Computed values

## dissociation of adsorbed CHNH into adsorbed CNH and H on Ru(10-15)
harmonic transition-state theory on optB88-vdW//rev-vdW-DF2 results
remark: the same calculation in rev-vdW-DF2 missed its lab check on barriers
log10 k_fwd (s⁻¹) at 200 °C: 12.4
log10 k_fwd (s⁻¹) at 300 °C: 12.6
log10 k_fwd (s⁻¹) at 400 °C: 12.7
lg(k_rev/s⁻¹) at 300 °C, site-normalised, unit coverages: 6.3

## dissociation of adsorbed SiH2Cl2 into adsorbed SiHCl2 and H on Mo(111)
harmonic transition-state theory on rev-vdW-DF2 results
remark: this method missed its lab check on barriers; it probably has a faster way to split
log10 k_fwd (s⁻¹) at 200 °C: 12.7
log10 k_fwd (s⁻¹) at 300 °C: 12.8
log10 k_fwd (s⁻¹) at 400 °C: 12.8
lg(k_rev/s⁻¹) at 300 °C, site-normalised, unit coverages: 5.1
log10 of the probability of reaction per surface impingement from the gas at 300 °C: 0.0

## dissociation of adsorbed AlH2Br into adsorbed AlHBr and an adsorbed H atom on Al-terminated γ-TiAl(110)
harmonic transition-state theory on r2SCAN+rVV10//rev-vdW-DF2 results
remark: the same calculation in rev-vdW-DF2 missed its lab check on barriers; a bond is so stretched that an adsorbate may be little more than its pieces; the slab's lower magnetic state isn't used
log10 k_fwd (s⁻¹) at 200 °C: 11.6
log10 k_fwd (s⁻¹) at 300 °C: 11.8
log10 k_fwd (s⁻¹) at 400 °C: 12.0

## reaction Co(acac)3* → Co(acac)2* + acac* on Si-terminated CoSi2(111), acac: acetylacetonate
harmonic transition-state theory on r2SCAN+rVV10//rev-vdW-DF2 results
remark: the same calculation in rev-vdW-DF2 missed its lab check on barriers; DFT didn't follow the whole path
log10 k_fwd (s⁻¹) at 200 °C: 3.2
log10 k_fwd (s⁻¹) at 300 °C: 5.1
log10 k_fwd (s⁻¹) at 400 °C: 6.4
lg(k_rev/s⁻¹) at 300 °C, site-normalised, unit coverages: -7.8
log10 of the probability of reaction per surface impingement from the gas at 300 °C: -5.0

## the reaction CpH* → (Cp)* + H* on Si-terminated Mo3Si(110)
harmonic transition-state theory on r2SCAN+rVV10//rev-vdW-DF2 results
remark: the same calculation in rev-vdW-DF2 missed its lab check on barriers
log10 k_fwd (s⁻¹) at 200 °C: 5.5
log10 k_fwd (s⁻¹) at 300 °C: 6.9
log10 k_fwd (s⁻¹) at 400 °C: 8.0
lg(k_rev/s⁻¹) at 300 °C, site-normalised, unit coverages: 8.7
log10 of the probability of reaction per surface impingement from the gas at 300 °C: -0.1

## *SiI2CH3 → *SiICH3 + *I on t-MoSi2(112) (tetragonal phase, Si-terminated)
harmonic transition-state theory on RPBE//rev-vdW-DF2 results
log10 k_fwd (s⁻¹) at 200 °C: 8.3
log10 k_fwd (s⁻¹) at 300 °C: 9.0
log10 k_fwd (s⁻¹) at 400 °C: 9.5
lg(k_rev/s⁻¹) at 300 °C, site-normalised, unit coverages: 6.4

## dissociation of adsorbed H2 into 2 adsorbed H atoms on Rh(111) at an EtCp coverage of 2.5 nm⁻², supercell area of 1.57 nm²
harmonic transition-state theory on RPBE//rev-vdW-DF2 results
remark: an adsorbed state may be short-lived; it may split as it lands; the reactant is unbound in this method, so this means little
log10 k_fwd (s⁻¹) at 200 °C: 9.3
log10 k_fwd (s⁻¹) at 300 °C: 9.5
log10 k_fwd (s⁻¹) at 400 °C: 9.7

## the reaction SiBr2I* → SiBrI* + Br* on Si-terminated HfSi(210) (axes b < c < a)
harmonic transition-state theory on rev-vdW-DF2 results
remark: this method missed its lab check on barriers
log10 k_fwd (s⁻¹) at 200 °C: 11.8
log10 k_fwd (s⁻¹) at 300 °C: 12.0
log10 k_fwd (s⁻¹) at 400 °C: 12.1
lg(k_rev/s⁻¹) at 300 °C, site-normalised, unit coverages: 7.8

## H2O2(a) → 2 OH(a) over Ir(111)
harmonic transition-state theory on RPBE//rev-vdW-DF2 results
log10 k_fwd (s⁻¹) at 200 °C: 11.4
log10 k_fwd (s⁻¹) at 300 °C: 11.7
log10 k_fwd (s⁻¹) at 400 °C: 11.8
lg(k_rev/s⁻¹) at 300 °C, site-normalised, unit coverages: -5.2
log10 of the probability of reaction per surface impingement from the gas at 300 °C: -3.6

## dissociation of adsorbed CHC(O)CH2O into adsorbed CH2C(CH)O and O on Cu(111)
harmonic transition-state theory on r2SCAN+rVV10//rev-vdW-DF2 results
remark: the same calculation in rev-vdW-DF2 missed its lab check on barriers
log10 k_fwd (s⁻¹) at 200 °C: 1.6
log10 k_fwd (s⁻¹) at 300 °C: 3.6
log10 k_fwd (s⁻¹) at 400 °C: 5.1
lg(k_rev/s⁻¹) at 300 °C, site-normalised, unit coverages: 6.4

## the reaction Ta(NH3)Cl2* → TaCl2* + NH3* on N-terminated ε-TaN(10-11)
harmonic transition-state theory on rev-vdW-DF2 results
remark: this method missed its lab check on barriers; the barrier may be too low, as DFT didn't follow the whole path
log10 k_fwd (s⁻¹) at 200 °C: 8.1
log10 k_fwd (s⁻¹) at 300 °C: 8.8
log10 k_fwd (s⁻¹) at 400 °C: 9.4
lg(k_rev/s⁻¹) at 300 °C, site-normalised, unit coverages: 4.2

## I atom transfer from adsorbed Al(C2H5)2I to the Al-terminated Al3Ti(110) surface, leaving Al(C2H5)2*
harmonic transition-state theory on optB88-vdW//rev-vdW-DF2 results
remark: the same calculation in rev-vdW-DF2 missed its lab check on barriers
log10 k_fwd (s⁻¹) at 200 °C: 11.3
log10 k_fwd (s⁻¹) at 300 °C: 11.4
log10 k_fwd (s⁻¹) at 400 °C: 11.5
lg(k_rev/s⁻¹) at 300 °C, site-normalised, unit coverages: 9.8
log10 of the probability of reaction per surface impingement from the gas at 300 °C: 0.0

## reaction Mo(N(CH3)2)4(NH3)* → Mo(HN(CH3)2)(N(CH3)2)3(NH2)* on Mo/N-terminated β-Mo2N(001)
harmonic transition-state theory on optB88-vdW//rev-vdW-DF2 results
remark: the same calculation in rev-vdW-DF2 missed its lab check on barriers; only an estimate, as no saddle converged
log10 k_fwd (s⁻¹) at 200 °C: 10.0
log10 k_fwd (s⁻¹) at 300 °C: 10.3
log10 k_fwd (s⁻¹) at 400 °C: 10.6
log₁₀ of the backward rate constant kb (s⁻¹) at 300 °C: 1.9

## scission of surface-bound CH3C(C)O into surface-bound CH3CO and a carbon adatom on Co(0001)
harmonic transition-state theory on RPBE//rev-vdW-DF2 results
log10 k_fwd (s⁻¹) at 200 °C: 2.9
log10 k_fwd (s⁻¹) at 300 °C: 4.6
log10 k_fwd (s⁻¹) at 400 °C: 5.8
lg(k_rev/s⁻¹) at 300 °C, site-normalised, unit coverages: 9.5

## SiHI2_ads → SiI2_ads + H_ads on silicon-terminated TiSi2(111) with the C54 structure
harmonic transition-state theory on RPBE//rev-vdW-DF2 results
log10 k_fwd (s⁻¹) at 200 °C: 10.4
log10 k_fwd (s⁻¹) at 300 °C: 10.8
log10 k_fwd (s⁻¹) at 400 °C: 11.1
lg(k_rev/s⁻¹) at 300 °C, site-normalised, unit coverages: 10.5